At the DFT-PBEsol level, Ir<sub>4</sub>N (Pm-3m) (remark: without LO-TO splitting) shows a maximum zone-center phonon frequency (no LO-TO splitting) of 232 cm⁻¹.
According to r²SCAN+D4, K4InI3Br2 (C2/m) (remark: without LO-TO splitting) has a maximum zone-center phonon frequency (no LO-TO splitting) of 129 cm⁻¹.
According to DFT-HSE06, Ca4ZnO5 (I4) (remark: without LO-TO splitting) has a maximum zone-center phonon frequency (no LO-TO splitting) of 455 cm⁻¹.
At the DFT-r2SCAN level, Mn<sub>2</sub>MgNAs (Cmcm) (remark: doubtful: a missing or small moment may come from starting with too little spin, or none; without LO-TO splitting) shows a maximum zone-center phonon frequency (no LO-TO splitting) of 866 cm⁻¹.
According to r²SCAN+D4, LuLaCdSiO<sub>6</sub> (R3) (remark: without LO-TO splitting) has a maximum zone-center phonon frequency (no LO-TO splitting) of 736 cm⁻¹.
At the DFT-r2SCAN level, TaSb<sub>4</sub> (C2/c) (in the VSb<sub>4</sub> lattice) (remark: doubtful: it relaxed to a cell whose proportions differ from the given one's by over 8%; without LO-TO splitting) shows a maximum zone-center phonon frequency (no LO-TO splitting) of 193 cm⁻¹.
At the DFT-PBEsol level, AlZn<sub>2</sub>Y<sub>4</sub>In (R-3m) (remark: without LO-TO splitting) shows a maximum zone-center phonon frequency (no LO-TO splitting) of 261 cm⁻¹.
According to DFT-PBEsol, GaAlB2N4 (R3m) (remark: without LO-TO splitting) has a maximum zone-center phonon frequency (no LO-TO splitting) of 1150 cm⁻¹.
According to DFT-HSE06, ZnHgSe<sub>2</sub> (P3m1) (in the HgZnS<sub>2</sub> lattice) (remark: without LO-TO splitting) has a maximum zone-center phonon frequency (no LO-TO splitting) of 269 cm⁻¹.
At the DFT-r2SCAN level, ZnGaInO<sub>4</sub> (R3m) (ε_[11-20] = -1.5%, uniaxial) (remark: without LO-TO splitting) shows a maximum zone-center phonon frequency (no LO-TO splitting) of 649 cm⁻¹.
At the DFT-r2SCAN level, HgAt (F-43m) (remark: without LO-TO splitting) shows a maximum zone-center phonon frequency (no LO-TO splitting) of 53 cm⁻¹.
According to rVV10, NaBO<sub>2</sub> (C2/c) (in the AgBO<sub>2</sub> lattice) (remark: without LO-TO splitting) has a maximum zone-center phonon frequency (no LO-TO splitting) of 1185 cm⁻¹.